pyrochlore Lu₂V₂O₇ (Fd3̄m, no. 227) (bands: r2scan) was studied in constrained RPA (on r2SCAN's bands without spin), where its partially screened Coulomb interaction U of the frontier d bands (cRPA) equals 3.4 eV, its on-site exchange interaction J of the frontier d bands in the constrained random-phase approximation equals 0.45 eV, its cRPA U/W ratio of the frontier d bands equals 2.51 and its ratio of the intersite electron-transfer energy cost to the hopping-induced orbital broadening equals 2.45.
Within constrained RPA (on r2SCAN's bands without spin), orthorhombic YMoO₃ (Pnma, no. 62) (bands: r2scan) is found to have a partially screened Coulomb interaction U of the frontier d bands (cRPA) of 2.8 eV, an on-site exchange interaction J of the frontier d bands in the constrained random-phase approximation of 0.30 eV, a cRPA U/W ratio of the frontier d bands of 1.26 and a ratio of the intersite electron-transfer energy cost to the hopping-induced orbital broadening of 1.84.
Sr2CuTeO6 (I4/m) (bands: r2scan) was studied in constrained RPA (on r2SCAN's bands without spin), where its partially screened Coulomb interaction U of the frontier d bands (cRPA) equals 2.3 eV, its cRPA U/W ratio of the frontier d bands equals 3.43 and its ratio of the intersite electron-transfer energy cost to the hopping-induced orbital broadening equals 3.49.